Computed values

| crystal | space group | system | theory | remark | result |
|---|---|---|---|---|---|
| NbMoSe4 | Cm, #8 | - | PBE | doubtful | near-Fermi-level density of states (DOS, window half-width ≈ 0.4 eV) 0.477 states/eV per atom |
| tetragonal WSi2 | - | - | PBEsol | - | near-Fermi-level density of states (DOS, window half-width ≈ 0.4 eV) 0.127 states/eV per atom |
| Co3Au | Pm-3m, #221 | - | PBE | - | near-Fermi-level density of states (DOS, window half-width ≈ 0.4 eV) 1.139 states/eV per atom; electron spin polarization in an energy window around E_F -74.70 %; polycrystalline shear modulus in the Voigt-Reuss-Hill approximation 91.11 GPa; Young's modulus (Voigt–Reuss–Hill average) 233.9 GPa; maximum zone-centre vibrational frequency of the computational cell 223.1 1/cm; maximum local spin moment 1.754 μ_B |
| Nb2P2SeS | C2, #5 | - | r²SCAN | doubtful: the average over energy may be far from the value at the Fermi level itself, and can even change the other way | near-Fermi-level density of states (DOS, window half-width ≈ 0.4 eV) 0.455 states/eV per atom |
| VZn3 | Pm-3m, #221 | - | r²SCAN | - | near-Fermi-level density of states (DOS, window half-width ≈ 0.4 eV) 0.491 states/eV per atom |
| TiMoS2Se2 | P3m1, #156 | - | rev-vdW-DF2 | - | near-Fermi-level density of states (DOS, window half-width ≈ 0.4 eV) 0.269 states/eV per atom |
| Co3PdSi4 | R3, #146 | - | r²SCAN | - | near-Fermi-level density of states (DOS, window half-width ≈ 0.4 eV) 0.351 states/eV per atom |
| Nb5C2N3 | P-6m2, #187 | titanium substituting for niobium (next to 3 C and 3 N), 20% Ti | r²SCAN | - | near-Fermi-level density of states (DOS, window half-width ≈ 0.4 eV) 0.433 states/eV per atom; electron spin polarization in an energy window around E_F 10.52 %; net spin magnetic moment per cell 0.510 μ_B; maximum local spin moment 0.221 μ_B |
| HgIn | R-3m, #166 | - | PBE | - | near-Fermi-level density of states (DOS, window half-width ≈ 0.4 eV) 0.437 states/eV per atom |
| Nb3MoCN2 | I4mm, #107 | neutral niobium vacancy (5-fold site), 35-atom cell | LAK | - | near-Fermi-level density of states (DOS, window half-width ≈ 0.4 eV) 0.486 states/eV per atom |
| MoN | P63/mmc | Sb substituting for Mo (site 2 of 2), 25% Sb | PBE | - | near-Fermi-level density of states (DOS, window half-width ≈ 0.4 eV) 0.288 states/eV per atom |
| Pd2Se3S | Pc | - | r²SCAN | doubtful | near-Fermi-level density of states (DOS, window half-width ≈ 0.4 eV) 0.184 states/eV per atom |